Calculated properties

Task: estimate the r2SCAN+rVV10 result for Cs4SnBr6 in R-3c.
Answer: rms displacement along one axis at 0 K (Cs) 0.053 Å, rms displacement along one axis at 0 K (Sn) 0.046 Å and rms displacement along one axis at 0 K (Br) 0.059 Å

Q: What does r2SCAN meta-GGA give for ZnAg2GeSe4 in I-4, no. 82?
A: The rms displacement at 298 K (Ag, c) is 0.191 Å, the rms displacement at 298 K (Ag, perpendicular to c) is 0.191 Å, the rms displacement at 298 K (Zn, c) is 0.138 Å, the rms displacement at 298 K (Zn, perpendicular to c) is 0.139 Å, the rms displacement at 298 K (Ge, c) is 0.111 Å and the rms displacement at 298 K (Ge, perpendicular to c) is 0.108 Å.

Q: What does HSE06 + spin-orbit coupling give for electron transport in PdTeI2 in P-1, no. 2?
A: The Seebeck coefficient at 600 K (doping 1e+18 per cm³) is -406 μV/K, the Seebeck coefficient at 600 K (doping 1e+19 per cm³) is -360 μV/K, the Seebeck coefficient at 600 K (doping 1e+20 per cm³) is -182 μV/K and the Seebeck coefficient at 600 K (doping 1e+21 per cm³) is -77 μV/K.

Task: estimate the r2SCAN meta-GGA result for Se 3d in kesterite ZnAg2SiSe4 (reference: 2H-NbSe2, in space group 194).
Answer: binding energy from the valence band top 53.76 eV, binding energy shift 0.66 eV, initial state part of the shift -0.04 eV and screening part of the shift 0.70 eV

Q: What does r2SCAN+rVV10 give for CrPS4 in C2/m, no. 12 (temp. 600 K)?
A: The median speed (heat carriers along the worst direction) is 1.6 km/s and the median lifetime (heat carriers along the worst direction) is 19 ps.

Q: What does r2SCAN meta-GGA give for SnZrTe in P4/nmm, no. 129?
A: The phonon energy below which half of the resistivity at 77 K lies is 14 meV.

Task: estimate the r2SCAN+U result for MoCr2F8 in C2/m, no. 12 (remark: has imaginary modes; may be too low, without LO-TO splitting).
Answer: highest phonon frequency 662 cm-1

Task: estimate the r2SCAN meta-GGA result for SnTb2S5 in Pbam, no. 55 (temp. 300 K).
Answer: lattice thermal conductivity (a) 2.6 W/(m K), lattice thermal conductivity (b) 3.6 W/(m K) and lattice thermal conductivity (c) 4.8 W/(m K)

Task: estimate the r2SCAN meta-GGA result for BiGd6O12 in R-3, no. 148 (temp. 600 K).
Answer: frequency below which heat is carried in 100 nm grains (50%) 62 cm-1 and frequency below which heat is carried in 100 nm grains (90%) 164 cm-1

Task: estimate the r2SCAN+U and HSE06 result for CoCaSrF6 in P-31c, no. 163.
Answer: highest polar longitudinal frequency 486 cm-1

Task: estimate the r2SCAN + spin-orbit coupling result for CrB-type SrSi in Cmcm (remark: The undoped crystal's own electrons and holes change the coefficient by 10 μV/K or more up to 10²¹ per cm³ at 300 K, up to 10²¹ at 600 K and up to 10²¹ at 900 K, and the second set's often at heavier doping and lower temperature too. Those values, of which some even have their sign reversed, hang on the overlap, and on giving electrons and holes the same relaxation time. r2SCAN can close a real gap).
Answer: undoped conductivity over relaxation time (c, 300 K) 180 ×10¹⁸ per Ω m s, undoped conductivity over relaxation time (c, 600 K) 180 ×10¹⁸ per Ω m s and undoped conductivity over relaxation time (c, 900 K) 190 ×10¹⁸ per Ω m s

Q: What does HSE06 + spin-orbit coupling give for electron transport in RhBr3 in C2/m, no. 12?
A: The Seebeck coefficient at 900 K (doping 1e+18 per cm³) is -814 μV/K, the Seebeck coefficient at 900 K (doping 1e+19 per cm³) is -616 μV/K, the Seebeck coefficient at 900 K (doping 1e+20 per cm³) is -419 μV/K and the Seebeck coefficient at 900 K (doping 1e+21 per cm³) is -227 μV/K.

Q: What does HSE06 + spin-orbit coupling give for electron transport in SnZn2SiN4 in I-4, no. 82?
A: The Seebeck coefficient at 900 K (doping 1e+18 per cm³) is -454 μV/K, the Seebeck coefficient at 900 K (doping 1e+19 per cm³) is -261 μV/K and the Seebeck coefficient at 900 K (doping 1e+20 per cm³) is -100 μV/K.

Q: What does r2SCAN meta-GGA give for Si 2p in Zr3SiO8 in I-42m, no. 121 (reference: silicon, in space group 227)?
A: The binding energy from the valence band top is 99.43 eV, the binding energy shift is 0.64 eV, the initial state part of the shift is -1.13 eV and the screening part of the shift is 1.77 eV.

Task: estimate the r2SCAN+rVV10 result for CuH10C10P2O2I in C2, no. 5.
Answer: isochoric specific heat at 298 K 0.688 J/(g K)

Task: estimate the r2SCAN meta-GGA result for V2C in P-3m1.
Answer: superconducting temperature at other mu star (0.10) 0.00 K and superconducting temperature at other mu star (0.16) 0.00 K